Compound & Case & Functional & Remark & Result \\
\hline
amorphous SiO2 with 4.1 OH/nm² & reaction O-H* + Ru(EtCp)(NC4H4) → O-Ru(EtCp)* + pyrrole (Ru(EtCp)(NC4H4) = (ethylcyclopentadienyl)(pyrrolyl)ruthenium) at a full inhibitor layer of (dimethylamino)trimethylsilane (bound by SiMe3(NMe2) + H* → SiC3H9* + C2H7N; 2.8 per nm²), 1.45 nm² cell, gas at 10 Pa & transition-state theory on r2SCAN+rVV10 & not checked against measurements; one patch of a glass that a learned potential made; the slab has a lower form; with estimated vibrations & Arrhenius activation energy of the reaction from the adsorbed state at 250 °C 0.64 eV; log10 A (s⁻¹), reaction from the adsorbed state, 250 °C 12.1; log10 of the first-order rate constant for reaction of the adsorbed species, in s⁻¹, at 250 °C 5.9; log10 of the probability of reaction per gas-surface collision at 250 °C -11.1 \\
HfO2(-111) (monoclinic, chlorinated, terminal Cl 2.3/nm², bridging Cl 6.9/nm²) & reaction Cl* + MoF6 → F* + MoF5Cl, 1.31 nm² cell, gas at 10 Pa & transition-state theory on HSE06-D3(BJ)//r2SCAN+rVV10 & r2SCAN+rVV10 missed its lab check on sticking probabilities; includes the strain of a crowded layer; the saddle covers only part of the step & Arrhenius activation energy of the reaction from the adsorbed state at 250 °C 0.89 eV; log10 of the first-order rate constant for reaction of the adsorbed species, in s⁻¹, at 250 °C 1.7; base-10 logarithm of the reverse rate coefficient in s⁻¹ at 250 °C 2.5; log10 of the probability of reaction per gas-surface collision at 250 °C -10.6 \\
amorphous Si3N4, surface groups: 4.3 NH2/nm² + 4.3 NH/nm² & reaction N-H* + NiCp2 → N-Ni(C5H5)* + CpH (NiCp2 = bis(cyclopentadienyl)nickel), 1.16 nm² cell, gas at 10 Pa & transition-state theory on HSE06-D3(BJ)//r2SCAN+rVV10 & r2SCAN+rVV10 missed its lab check on sticking probabilities; a lower path may exist; a spin crossing wasn't calculated; its edge-sharing tetrahedra may be unusually reactive; one patch of a glass that a learned potential made; the slab has a lower form & Arrhenius activation energy of the reaction from the adsorbed state at 250 °C 1.65 eV; log10 of the first-order rate constant for reaction of the adsorbed species, in s⁻¹, at 250 °C -5.8; base-10 logarithm of the reverse rate coefficient in s⁻¹ at 250 °C 7.9; log10 of the probability of reaction per gas-surface collision at 250 °C -15.7 \\
bare TiN(100) & reaction TiI4 → TiI3* + I* at a full inhibitor layer of aniline (bound by aniline → C6H6N* + ½ H2; 4.5 per nm²), less one molecule per cell,, 1.78 nm² cell, gas at 10 Pa & transition-state theory on rev-vdW-DF2//r2SCAN+rVV10 & not checked against measurements; from a constrained structure, not a true saddle; its electronic state is in doubt; the top may be a constrained point on the way into the layer; with estimated vibrations & Arrhenius activation energy of the reaction from the adsorbed state at 400 °C 0.75 eV; log10 of the first-order rate constant for reaction of the adsorbed species, in s⁻¹, at 400 °C 6.6; log10 of the forward rate per site in s⁻¹ at 400 °C, ignoring the reverse reaction -3.5 \\